DFT results

## AgAlGeO4 (space group I-4)
DFT (PBEsol) results
electron effective mass: 0.38 mₑ

## M'-LuTaO4 (space group P2/c), on the lattice of InTaO4
DFT (r2SCAN) results
mean nearest-neighbour distance: 1.954 Å
mean Lu-site bond distance (CN = 6): 2.206 Å

## moganite (SiO2)
r2SCAN+rVV10 results
theoretical band gap: 6.63 eV
measured: SiO2 (quartz, P3121): band gap 9.0 eV (approximate)

## Ga2SbBi (space group I-42d)
MACE-MPA-0 (machine-learned potential) results
lowest zone-centre optic mode frequency (negative when imaginary): 48.99 1/cm